SiH2(NEt2)2 adsorbed on bare InP(110), molecular adsorption, coverage 0.51 nm⁻² | HSE06-D3//r²SCAN+rVV10 (remark: the same calculation in r2SCAN+rVV10 missed its lab check) | adsorption energy E_ads (negative = exothermic) -1.43 eV
(3-dimethylaminopropyl)dimethylindium adsorbed on hydroxylated bixbyite In2O3(111), with 3.4 bridging OH per nm², molecular adsorption, coverage 0.56 nm⁻² | r²SCAN+rVV10 (remark: not checked against measurements; partly dissociated, with a bond stretched by over 18%; electrons probably enter the slab's conduction band, so it's sensitive to the cell and method; a bond of the surface opens) | adsorption energy E_ads (negative = exothermic) -1.30 eV
adsorbed NH2 on clean RuO2(110), molecular adsorption, coverage 0.85 nm⁻² | RPBE (remark: the same calculation in r2SCAN+rVV10 missed its lab check; the slab's magnetism is unchecked) | adsorption energy E_ads (negative = exothermic) -2.14 eV
Ti(NMe2)4 adsorbed on Ge(100)-(2×1), with one OH and one H on each dimer, and every OH on the same side of the row, molecular adsorption, coverage 0.78 nm⁻² | HSE06-D3//r²SCAN+rVV10 (remark: not checked against measurements; at best metastable, as a reacted form is lower in r2SCAN+rVV10) | adsorption energy E_ads (negative = exothermic) -0.94 eV
AlI3 adsorbed on Al-terminated θ-CuAl2(001) precovered with 2.2 Me-amd per nm², 1.83 nm² cell, Me-amd: N,N'-dimethylacetamidinate | RPBE//rev-vdW-DF2 (remark: the same calculation in rev-vdW-DF2 missed its lab check on clean surfaces; the layer rearranges into a higher form than its reference, and a lower one may exist; the layer has a lower arrangement that the search missed) | E_ads (negative if bound) -0.66 eV
Al(CH3)3 adsorbed on Al-terminated γ-TiAl(110) precovered with 17.5 Al per nm², 1.37 nm² cell | rev-vdW-DF2 (remark: this method missed its lab check on clean surfaces; an adsorbed state may be short-lived) | E_ads (negative if bound) -0.85 eV | ΔE_ads relative to the clean surface (positive = weaker adsorption) 0.13 eV
CH2CHCH2-precovered Mo(321) (2.7 CH2CHCH2 per nm²) with adsorbed H2O, slab cell with a surface area of 1.11 nm² | optB88-vdW//rev-vdW-DF2 (remark: the same calculation in rev-vdW-DF2 missed its lab check on clean surfaces; the layer rearranges into a higher form than its reference, and a lower one may exist) | E_ads (negative if bound) -0.56 eV | ΔE_ads relative to the clean surface (positive = weaker adsorption) 0.29 eV
SiH2Cl2 adsorbed on fluorinated monoclinic ZrO2(001), with 7.5 bridging F per nm², coverage 0.93 per nm², intact | rev-vdW-DF2//r²SCAN+rVV10 (remark: not checked against measurements; at best metastable, as a reacted form is lower in r2SCAN+rVV10) | adsorption energy E_ads (negative = exothermic) -0.56 eV